Relaxed structures from a DFT study of the reaction H2O → OH* + H* (dissociative adsorption) on bare rutile TiO2(110)

They can include metastable forms and reference structures, such as a clean host or a free molecule. Learned potentials proposed many of the starting structures, and made any amorphous part.

A slab (H14O79Ti36), relaxed in r2SCAN+rVV10 with the first 54 atoms held:
129
Lattice="10.9719 0 0 3.3121 10.4601 0 0 0 25" pbc="T T F"
H 0.693 0.504 6
H 3.074 2.247 6
H 5.455 3.991 6
H 7.835 5.734 6
H 10.216 7.477 6
H 12.597 9.221 6
H 6.201 1.511 6.433
O 2.484 1.582 6.391
O 4.865 3.325 6.391
H 8.581 3.255 6.433
H 10.962 4.998 6.433
O 7.245 5.068 6.391
H 2.371 6.741 6.433
O 9.626 6.812 6.391
H 4.751 8.485 6.433
O 12.007 8.555 6.391
H 7.132 10.228 6.433
O 3.415 10.299 6.391
O 6.676 0.872 7.001
O 9.057 2.615 7.001
O 11.438 4.358 7.001
O 2.846 6.102 7.001
O 5.227 7.845 7.001
O 7.608 9.588 7.001
Ti 0 0 8.27
Ti 5.486 0 8.27
O 9.032 0.152 8.27
O 4.321 1.591 8.27
Ti 2.381 1.743 8.27
Ti 7.867 1.743 8.27
O 11.413 1.895 8.27
O 6.701 3.335 8.27
Ti 4.761 3.487 8.27
Ti 10.247 3.487 8.27
O 2.821 3.639 8.27
O 9.082 5.078 8.27
Ti 1.656 5.23 8.27
Ti 7.142 5.23 8.27
O 5.202 5.382 8.27
O 11.463 6.821 8.27
Ti 4.037 6.973 8.27
Ti 9.523 6.973 8.27
O 7.583 7.125 8.27
O 2.871 8.565 8.27
Ti 6.417 8.717 8.27
Ti 11.903 8.717 8.27
O 9.963 8.869 8.27
O 5.252 10.308 8.27
O 6.676 0.872 9.538
O 9.057 2.615 9.538
O 11.438 4.358 9.538
O 2.846 6.102 9.538
O 5.227 7.845 9.538
O 7.608 9.588 9.538
O 0.026 0.003 10.305
O 2.399 1.738 10.316
O 4.765 3.473 10.308
O 7.159 5.227 10.302
O 9.537 6.969 10.308
O 11.915 8.71 10.301
Ti 5.975 4.318 11.443
Ti 13.141 9.567 11.44
Ti 1.244 0.859 11.504
Ti 3.586 2.573 11.509
O 7.117 2.775 11.546
O 9.495 4.521 11.546
Ti 8.363 6.071 11.468
O 11.879 6.267 11.547
Ti 10.75 7.816 11.468
O 3.289 8.005 11.545
O 8.642 0.697 11.555
O 4.74 1.031 11.566
O 11.019 2.442 11.568
O 2.429 4.186 11.569
O 4.811 5.928 11.558
O 7.19 7.67 11.56
O 9.572 9.414 11.559
O 5.671 9.747 11.56
Ti 6.703 0.844 11.683
Ti 9.08 2.592 11.674
Ti 11.461 4.338 11.681
Ti 2.874 6.079 11.675
Ti 5.253 7.822 11.682
Ti 7.633 9.564 11.686
O 4.8 3.482 12.832
O 7.16 5.222 12.843
O 9.537 6.967 12.848
O 11.919 8.707 12.842
O 3.326 10.427 12.827
O 2.398 1.726 12.87
O 6.694 0.866 13.531
O 9.047 2.628 13.523
O 11.422 4.391 13.521
O 2.847 6.118 13.524
O 5.234 7.848 13.534
O 7.618 9.578 13.534
Ti 0.002 0.003 14.614
Ti 4.773 3.492 14.623
Ti 7.154 5.224 14.634
Ti 9.529 6.976 14.641
Ti 11.919 8.711 14.632
Ti 2.399 1.746 14.75
O 11.397 1.845 14.841
O 2.881 3.64 14.846
O 4.315 1.639 14.939
O 5.25 5.348 14.95
O 9.068 0.105 14.953
Ti 7.871 1.744 15.008
O 6.694 3.379 14.97
Ti 10.245 3.483 14.983
O 9.074 5.12 14.984
Ti 1.673 5.246 14.985
O 11.438 6.851 14.985
Ti 4.049 6.981 15.01
O 7.624 7.085 14.968
O 2.842 8.594 14.97
Ti 6.43 8.714 15.013
O 10.003 8.825 14.967
O 5.215 10.35 14.996
Ti 8.813 10.456 15.011
O 6.686 0.872 16.077
O 9.086 2.603 16.07
O 11.525 4.252 16.077
O 2.86 6.083 16.069
O 5.236 7.845 16.081
O 7.609 9.602 16.079
O 2.204 2.154 16.898
H 1.582 2.917 16.917
H 1.842 1.466 17.465

A slab (H14O79Ti36), relaxed in r2SCAN+rVV10 with the first 54 atoms held:
129
Lattice="10.9719 0 0 3.3121 10.4601 0 0 0 25" pbc="T T F"
H 0.693 0.504 6
H 3.074 2.247 6
H 5.455 3.991 6
H 7.835 5.734 6
H 10.216 7.477 6
H 12.597 9.221 6
H 6.201 1.511 6.433
O 2.484 1.582 6.391
O 4.865 3.325 6.391
H 8.581 3.255 6.433
H 10.962 4.998 6.433
O 7.245 5.068 6.391
H 2.371 6.741 6.433
O 9.626 6.812 6.391
H 4.751 8.485 6.433
O 12.007 8.555 6.391
H 7.132 10.228 6.433
O 3.415 10.299 6.391
O 6.676 0.872 7.001
O 9.057 2.615 7.001
O 11.438 4.358 7.001
O 2.846 6.102 7.001
O 5.227 7.845 7.001
O 7.608 9.588 7.001
Ti 0 0 8.27
Ti 5.486 0 8.27
O 9.032 0.152 8.27
O 4.321 1.591 8.27
Ti 2.381 1.743 8.27
Ti 7.867 1.743 8.27
O 11.413 1.895 8.27
O 6.701 3.335 8.27
Ti 4.761 3.487 8.27
Ti 10.247 3.487 8.27
O 2.821 3.639 8.27
O 9.082 5.078 8.27
Ti 1.656 5.23 8.27
Ti 7.142 5.23 8.27
O 5.202 5.382 8.27
O 11.463 6.821 8.27
Ti 4.037 6.973 8.27
Ti 9.523 6.973 8.27
O 7.583 7.125 8.27
O 2.871 8.565 8.27
Ti 6.417 8.717 8.27
Ti 11.903 8.717 8.27
O 9.963 8.869 8.27
O 5.252 10.308 8.27
O 6.676 0.872 9.538
O 9.057 2.615 9.538
O 11.438 4.358 9.538
O 2.846 6.102 9.538
O 5.227 7.845 9.538
O 7.608 9.588 9.538
O 2.407 1.727 10.316
O 4.775 3.459 10.308
O 7.17 5.213 10.302
O 9.548 6.954 10.308
O 11.926 8.696 10.301
O 3.349 10.449 10.305
Ti 5.975 4.317 11.443
Ti 13.143 9.565 11.44
O 8.645 0.691 11.533
Ti 1.252 0.849 11.504
O 11.024 2.437 11.548
Ti 3.594 2.561 11.51
O 4.814 5.92 11.535
Ti 8.368 6.064 11.468
O 7.197 7.659 11.535
Ti 10.756 7.807 11.468
O 9.581 9.406 11.536
O 4.744 1.024 11.581
O 7.124 2.769 11.568
O 2.433 4.18 11.554
O 9.502 4.511 11.57
O 11.885 6.257 11.569
O 3.295 8.001 11.566
O 5.675 9.74 11.578
Ti 6.712 0.838 11.674
Ti 9.088 2.585 11.682
Ti 11.472 4.321 11.686
Ti 2.878 6.068 11.682
Ti 5.257 7.812 11.674
Ti 7.647 9.547 11.68
O 10.96 0.004 12.826
O 4.784 3.504 12.832
O 7.156 5.227 12.842
O 9.538 6.966 12.847
O 11.916 8.712 12.842
O 2.388 1.74 12.869
O 6.722 0.826 13.524
O 9.091 2.579 13.533
O 11.46 4.33 13.534
O 2.877 6.078 13.531
O 5.267 7.79 13.523
O 7.663 9.523 13.521
Ti 4.793 3.466 14.622
Ti 7.162 5.214 14.633
Ti 9.55 6.948 14.641
Ti 11.926 8.702 14.632
Ti 3.337 10.433 14.614
Ti 2.413 1.727 14.75
O 4.365 1.615 14.838
O 5.224 10.275 14.833
O 6.708 3.358 14.941
O 2.89 3.586 14.945
O 2.862 8.58 14.944
O 9.076 0.082 14.978
Ti 7.902 1.722 15.009
O 11.467 1.815 15.002
Ti 10.273 3.468 15.013
O 9.081 5.096 14.96
Ti 1.682 5.213 15.011
O 5.267 5.329 14.977
O 11.458 6.839 14.958
Ti 4.063 6.947 15.008
O 7.645 7.072 14.991
Ti 6.438 8.685 14.983
O 10.009 8.803 14.992
Ti 8.844 10.439 14.985
O 6.685 0.861 16.069
O 9.082 2.595 16.081
O 11.473 4.326 16.079
O 2.872 6.082 16.076
O 5.247 7.847 16.069
O 7.556 9.673 16.076
H 3.282 0.59 16.917
O 2.747 1.417 16.895
H 1.983 1.289 17.467

A slab (H14O79Ti36), relaxed in r2SCAN+rVV10 with the first 54 atoms held:
129
Lattice="10.9719 0 0 3.3121 10.4601 0 0 0 25" pbc="T T F"
H 0.693 0.504 6
H 3.074 2.247 6
H 5.455 3.991 6
H 7.835 5.734 6
H 10.216 7.477 6
H 12.597 9.221 6
H 6.201 1.511 6.433
O 2.484 1.582 6.391
O 4.865 3.325 6.391
H 8.581 3.255 6.433
H 10.962 4.998 6.433
O 7.245 5.068 6.391
H 2.371 6.741 6.433
O 9.626 6.812 6.391
H 4.751 8.485 6.433
O 12.007 8.555 6.391
H 7.132 10.228 6.433
O 3.415 10.299 6.391
O 6.676 0.872 7.001
O 9.057 2.615 7.001
O 11.438 4.358 7.001
O 2.846 6.102 7.001
O 5.227 7.845 7.001
O 7.608 9.588 7.001
Ti 0 0 8.27
Ti 5.486 0 8.27
O 9.032 0.152 8.27
O 4.321 1.591 8.27
Ti 2.381 1.743 8.27
Ti 7.867 1.743 8.27
O 11.413 1.895 8.27
O 6.701 3.335 8.27
Ti 4.761 3.487 8.27
Ti 10.247 3.487 8.27
O 2.821 3.639 8.27
O 9.082 5.078 8.27
Ti 1.656 5.23 8.27
Ti 7.142 5.23 8.27
O 5.202 5.382 8.27
O 11.463 6.821 8.27
Ti 4.037 6.973 8.27
Ti 9.523 6.973 8.27
O 7.583 7.125 8.27
O 2.871 8.565 8.27
Ti 6.417 8.717 8.27
Ti 11.903 8.717 8.27
O 9.963 8.869 8.27
O 5.252 10.308 8.27
O 6.676 0.872 9.538
O 9.057 2.615 9.538
O 11.438 4.358 9.538
O 2.846 6.102 9.538
O 5.227 7.845 9.538
O 7.608 9.588 9.538
O 0.027 0.004 10.308
O 2.395 1.735 10.316
O 4.766 3.473 10.306
O 7.16 5.228 10.301
O 9.537 6.97 10.308
O 11.916 8.711 10.302
Ti 5.971 4.325 11.44
Ti 13.138 9.571 11.443
Ti 1.238 0.863 11.509
Ti 3.578 2.579 11.504
O 7.119 2.775 11.545
O 9.495 4.521 11.547
Ti 8.36 6.077 11.468
O 11.879 6.268 11.547
Ti 10.746 7.823 11.468
O 3.29 8.007 11.546
O 8.64 0.697 11.558
O 4.739 1.03 11.56
O 11.02 2.442 11.57
O 2.429 4.186 11.568
O 4.81 5.925 11.555
O 7.191 7.67 11.559
O 9.573 9.415 11.559
O 5.67 9.747 11.566
Ti 6.698 0.851 11.682
Ti 9.077 2.594 11.675
Ti 11.456 4.343 11.681
Ti 2.87 6.085 11.674
Ti 5.252 7.825 11.683
Ti 7.631 9.57 11.687
O 4.803 3.472 12.827
O 7.159 5.221 12.842
O 9.537 6.968 12.848
O 11.919 8.707 12.843
O 3.319 10.431 12.832
O 2.405 1.732 12.87
O 6.681 0.875 13.534
O 9.05 2.627 13.525
O 11.421 4.391 13.521
O 2.846 6.123 13.523
O 5.235 7.835 13.531
O 7.624 9.584 13.535
Ti 0.004 -0.001 14.623
Ti 4.772 3.492 14.615
Ti 7.154 5.224 14.633
Ti 9.53 6.978 14.641
Ti 11.918 8.712 14.634
Ti 2.383 1.739 14.75
O 11.406 1.848 14.846
O 2.887 3.648 14.84
O 9.063 0.105 14.95
O 5.221 10.338 14.94
Ti 5.5 -0.001 15.014
O 4.304 1.649 14.997
Ti 7.872 1.744 15.01
O 6.695 3.381 14.971
Ti 10.242 3.489 14.986
O 9.074 5.12 14.985
Ti 1.676 5.243 14.983
O 5.249 5.344 14.953
O 11.437 6.851 14.985
Ti 4.051 6.98 15.008
O 7.625 7.085 14.966
O 2.843 8.595 14.971
Ti 6.432 8.715 15.012
O 10.002 8.827 14.968
O 6.687 0.872 16.081
O 9.084 2.606 16.069
O 11.525 4.253 16.076
O 2.862 6.08 16.07
O 5.237 7.846 16.077
O 7.608 9.601 16.08
O 2.054 2.047 16.897
H 1.514 2.87 16.916
H 2.821 2.189 17.463

A slab (H14O79Ti36), relaxed in r2SCAN+rVV10 with the first 54 atoms held:
129
Lattice="10.9719 0 0 3.3121 10.4601 0 0 0 25" pbc="T T F"
H 0.693 0.504 6
H 3.074 2.247 6
H 5.455 3.991 6
H 7.835 5.734 6
H 10.216 7.477 6
H 12.597 9.221 6
H 6.201 1.511 6.433
O 2.484 1.582 6.391
O 4.865 3.325 6.391
H 8.581 3.255 6.433
H 10.962 4.998 6.433
O 7.245 5.068 6.391
H 2.371 6.741 6.433
O 9.626 6.812 6.391
H 4.751 8.485 6.433
O 12.007 8.555 6.391
H 7.132 10.228 6.433
O 3.415 10.298 6.391
O 6.676 0.872 7.001
O 9.057 2.615 7.001
O 11.438 4.358 7.001
O 2.846 6.102 7.001
O 5.227 7.845 7.001
O 7.608 9.588 7.001
Ti 0 0 8.27
Ti 5.486 0 8.27
O 9.032 0.152 8.27
O 4.321 1.591 8.27
Ti 2.381 1.743 8.27
Ti 7.867 1.743 8.27
O 11.413 1.895 8.27
O 6.701 3.335 8.27
Ti 4.761 3.487 8.27
Ti 10.247 3.487 8.27
O 2.822 3.639 8.27
O 9.082 5.078 8.27
Ti 1.656 5.23 8.27
Ti 7.142 5.23 8.27
O 5.202 5.382 8.27
O 11.463 6.821 8.27
Ti 4.037 6.973 8.27
Ti 9.523 6.973 8.27
O 7.583 7.125 8.27
O 2.871 8.565 8.27
Ti 6.417 8.717 8.27
Ti 11.903 8.717 8.27
O 9.964 8.869 8.27
O 5.252 10.308 8.27
O 6.676 0.872 9.538
O 9.057 2.615 9.538
O 11.438 4.358 9.538
O 2.846 6.102 9.538
O 5.227 7.845 9.538
O 7.608 9.588 9.538
O 2.404 1.722 10.301
O 4.799 3.475 10.305
O 7.169 5.213 10.316
O 9.537 6.944 10.308
O 11.932 8.699 10.302
O 3.338 10.44 10.308
Ti 3.629 2.579 11.44
Ti 10.747 7.79 11.443
O 8.647 0.685 11.535
Ti 1.239 0.827 11.468
O 11.031 2.431 11.536
O 2.436 4.178 11.534
Ti 6.021 4.324 11.504
O 4.815 5.923 11.547
Ti 8.361 6.04 11.509
O 9.576 9.406 11.534
Ti 13.138 9.539 11.468
O 4.745 1.027 11.566
O 7.125 2.765 11.579
O 9.506 4.509 11.58
O 11.886 6.254 11.568
O 7.195 7.666 11.554
O 3.293 7.997 11.569
O 5.675 9.742 11.568
Ti 6.715 0.825 11.673
Ti 9.099 2.568 11.68
Ti 11.479 4.316 11.674
Ti 2.886 6.06 11.681
Ti 5.267 7.802 11.686
Ti 7.644 9.549 11.681
O 2.394 1.738 12.841
O 4.75 3.489 12.826
O 9.545 6.99 12.832
O 11.918 8.713 12.842
O 3.327 10.452 12.847
O 7.15 5.226 12.87
O 6.718 0.816 13.523
O 9.114 2.548 13.521
O 11.486 4.311 13.524
O 2.883 6.063 13.533
O 5.251 7.814 13.534
O 7.64 9.564 13.531
Ti 2.403 1.727 14.632
Ti 4.788 3.457 14.614
Ti 9.555 6.951 14.622
Ti 11.924 8.699 14.633
Ti 3.338 10.434 14.641
Ti 7.174 5.215 14.75
O 6.673 3.3 14.833
O 9.126 5.101 14.838
O 4.312 1.604 14.944
O 11.47 6.843 14.94
O 7.652 7.071 14.945
O 9.095 0.098 14.991
Ti 7.885 1.709 14.983
O 11.459 1.829 14.992
Ti 10.291 3.465 14.985
O 2.866 3.568 14.978
Ti 1.692 5.206 15.009
O 5.257 5.3 15.002
Ti 4.062 6.954 15.013
O 2.871 8.582 14.96
Ti 6.442 8.698 15.011
O 10.029 8.814 14.978
O 5.248 10.324 14.958
Ti 8.823 10.431 15.008
O 6.696 0.872 16.07
O 9.005 2.698 16.076
O 11.446 4.347 16.068
O 2.871 6.08 16.08
O 5.263 7.811 16.079
O 7.633 9.566 16.077
H 8.047 4.077 16.913
O 7.508 4.901 16.894
H 6.744 4.765 17.464

A slab (H14O79Ti36), relaxed in r2SCAN+rVV10 with the first 54 atoms held:
129
Lattice="10.9719 0 0 3.3121 10.4601 0 0 0 25" pbc="T T F"
H 0.693 0.504 6
H 3.074 2.247 6
H 5.455 3.991 6
H 7.835 5.734 6
H 10.216 7.477 6
H 12.597 9.221 6
H 6.201 1.511 6.433
O 2.484 1.582 6.391
O 4.865 3.325 6.391
H 8.581 3.255 6.433
H 10.962 4.998 6.433
O 7.245 5.068 6.391
H 2.371 6.741 6.433
O 9.626 6.812 6.391
H 4.751 8.485 6.433
O 12.007 8.555 6.391
H 7.132 10.228 6.433
O 3.415 10.299 6.391
O 6.676 0.872 7.001
O 9.057 2.615 7.001
O 11.438 4.358 7.001
O 2.846 6.102 7.001
O 5.227 7.845 7.001
O 7.608 9.588 7.001
Ti 0 0 8.27
Ti 5.486 0 8.27
O 9.032 0.152 8.27
O 4.321 1.591 8.27
Ti 2.381 1.743 8.27
Ti 7.867 1.743 8.27
O 11.413 1.895 8.27
O 6.701 3.335 8.27
Ti 4.761 3.487 8.27
Ti 10.247 3.487 8.27
O 2.821 3.639 8.27
O 9.082 5.078 8.27
Ti 1.656 5.23 8.27
Ti 7.142 5.23 8.27
O 5.202 5.382 8.27
O 11.463 6.821 8.27
Ti 4.037 6.973 8.27
Ti 9.523 6.973 8.27
O 7.583 7.125 8.27
O 2.871 8.565 8.27
Ti 6.417 8.717 8.27
Ti 11.903 8.717 8.27
O 9.963 8.869 8.27
O 5.252 10.308 8.27
O 6.676 0.872 9.538
O 9.057 2.615 9.538
O 11.438 4.358 9.538
O 2.846 6.102 9.538
O 5.227 7.845 9.538
O 7.608 9.588 9.538
O 2.405 1.727 10.294
O 4.796 3.482 10.297
O 7.164 5.218 10.311
O 9.533 6.951 10.297
O 11.927 8.7 10.295
O 3.337 10.442 10.305
Ti 3.634 2.63 11.414
Ti 10.698 7.799 11.414
O 8.641 0.689 11.53
Ti 1.231 0.854 11.464
O 11.029 2.437 11.53
O 2.428 4.183 11.532
O 9.573 9.416 11.533
Ti 13.114 9.558 11.464
Ti 6.693 0.855 11.592
O 4.752 1.028 11.558
O 7.124 2.753 11.567
Ti 11.455 4.343 11.591
Ti 6.042 4.385 11.578
O 9.52 4.507 11.568
O 4.8 5.932 11.559
Ti 8.293 6.038 11.577
O 11.88 6.248 11.558
O 7.19 7.683 11.559
O 3.289 8.001 11.567
O 5.674 9.748 11.567
Ti 9.084 2.588 11.689
Ti 2.869 6.081 11.681
Ti 5.249 7.823 11.68
Ti 7.63 9.569 11.681
O 0.008 0.002 12.837
O 2.391 1.738 12.838
O 4.754 3.476 12.826
O 7.16 5.221 12.835
O 9.549 6.988 12.826
O 11.918 8.715 12.838
O 6.72 0.831 13.519
O 9.097 2.572 13.528
O 11.475 4.311 13.518
O 2.856 6.076 13.538
O 5.242 7.836 13.537
O 7.64 9.579 13.538
Ti 2.409 1.73 14.624
Ti 4.794 3.477 14.616
Ti 9.534 6.948 14.616
Ti 11.919 8.694 14.623
Ti 3.327 10.452 14.628
O 4.308 1.605 14.943
Ti 7.779 1.662 14.867
O 6.69 3.308 14.871
Ti 10.363 3.554 14.867
O 9.123 5.09 14.868
O 11.466 6.846 14.943
O 9.086 0.113 14.99
O 11.446 1.841 14.99
O 2.871 3.581 14.967
Ti 1.721 5.236 15.011
O 5.217 5.308 14.953
Ti 4.067 6.966 15.006
O 7.661 7.097 14.954
O 2.866 8.593 14.958
Ti 6.427 8.694 15.006
O 10.016 8.813 14.966
O 5.239 10.331 14.957
Ti 8.784 10.408 15.011
Ti 7.161 5.218 15.155
O 6.702 0.861 16.053
O 9.037 2.654 16.143
O 11.452 4.339 16.052
O 2.869 6.1 16.089
O 5.259 7.813 16.08
O 7.614 9.574 16.089
H 9.421 2.132 16.854
O 7.287 5.049 16.928
H 7.81 4.314 17.277

A slab (H14O79Ti36), relaxed in r2SCAN+rVV10 with the first 54 atoms held:
129
Lattice="10.9719 0 0 3.3121 10.4601 0 0 0 25" pbc="T T F"
H 0.693 0.504 6
H 3.074 2.247 6
H 5.455 3.991 6
H 7.835 5.734 6
H 10.216 7.477 6
H 12.597 9.221 6
H 6.201 1.511 6.433
O 2.484 1.582 6.391
O 4.865 3.325 6.391
H 8.581 3.255 6.433
H 10.962 4.998 6.433
O 7.245 5.068 6.391
H 2.371 6.741 6.433
O 9.626 6.812 6.391
H 4.751 8.485 6.433
O 12.007 8.555 6.391
H 7.132 10.228 6.433
O 3.415 10.298 6.391
O 6.676 0.872 7.001
O 9.057 2.615 7.001
O 11.438 4.358 7.001
O 2.846 6.102 7.001
O 5.227 7.845 7.001
O 7.608 9.588 7.001
Ti 0 0 8.27
Ti 5.486 0 8.27
O 9.032 0.152 8.27
O 4.321 1.591 8.27
Ti 2.381 1.743 8.27
Ti 7.867 1.743 8.27
O 11.413 1.895 8.27
O 6.701 3.335 8.27
Ti 4.761 3.487 8.27
Ti 10.247 3.487 8.27
O 2.822 3.639 8.27
O 9.082 5.078 8.27
Ti 1.656 5.23 8.27
Ti 7.142 5.23 8.27
O 5.202 5.382 8.27
O 11.463 6.821 8.27
Ti 4.037 6.973 8.27
Ti 9.523 6.973 8.27
O 7.583 7.125 8.27
O 2.871 8.565 8.27
Ti 6.417 8.717 8.27
Ti 11.903 8.717 8.27
O 9.964 8.869 8.27
O 5.252 10.308 8.27
O 6.676 0.872 9.538
O 9.057 2.615 9.538
O 11.438 4.358 9.538
O 2.846 6.102 9.538
O 5.227 7.845 9.538
O 7.608 9.588 9.538
O 2.401 1.729 10.294
O 4.794 3.487 10.297
O 7.161 5.221 10.312
O 9.528 6.954 10.297
O 11.926 8.705 10.295
O 3.334 10.446 10.306
Ti 3.621 2.644 11.413
Ti 10.69 7.815 11.412
O 8.639 0.689 11.536
Ti 1.214 0.875 11.466
O 11.03 2.44 11.536
O 2.426 4.185 11.538
O 11.878 6.25 11.55
O 9.573 9.419 11.538
Ti 13.099 9.58 11.467
Ti 6.68 0.868 11.602
O 4.75 1.03 11.55
O 7.124 2.758 11.568
Ti 6.028 4.401 11.573
Ti 11.447 4.358 11.602
O 9.516 4.509 11.568
O 4.798 5.934 11.562
Ti 8.285 6.055 11.575
O 7.188 7.685 11.562
O 3.287 8.002 11.56
O 5.673 9.749 11.56
Ti 9.072 2.602 11.696
Ti 2.862 6.097 11.673
Ti 5.237 7.842 11.674
Ti 7.619 9.58 11.675
O 2.397 1.734 12.836
O 4.757 3.469 12.824
O 7.156 5.226 12.839
O 9.554 6.983 12.824
O 11.92 8.709 12.836
O 3.324 10.458 12.842
O 6.707 0.849 13.522
O 9.101 2.566 13.53
O 11.461 4.33 13.522
O 2.845 6.09 13.535
O 5.228 7.855 13.533
O 7.63 9.594 13.535
Ti 0.007 0.004 14.635
Ti 2.41 1.729 14.622
Ti 4.784 3.487 14.612
Ti 9.528 6.961 14.613
Ti 11.92 8.693 14.622
Ti 7.789 1.656 14.887
O 6.677 3.317 14.9
Ti 10.365 3.543 14.888
O 9.118 5.105 14.898
O 5.21 5.319 14.909
O 7.652 7.107 14.91
O 9.074 0.115 14.961
O 4.303 1.61 14.951
O 11.447 1.853 14.961
O 2.863 3.586 14.958
Ti 1.714 5.245 15.005
O 11.462 6.852 14.951
Ti 4.063 6.971 14.994
O 2.864 8.601 14.969
Ti 6.423 8.699 14.994
O 10.013 8.822 14.958
O 5.232 10.335 14.969
Ti 8.778 10.418 15.006
Ti 7.167 5.207 15.112
O 6.693 0.866 16.056
O 9.045 2.643 16.118
O 11.449 4.349 16.056
O 2.877 6.098 16.083
O 5.277 7.789 16.081
O 7.613 9.567 16.084
H 8.699 3.115 16.884
O 7.167 5.206 16.917
H 6.692 5.871 17.431
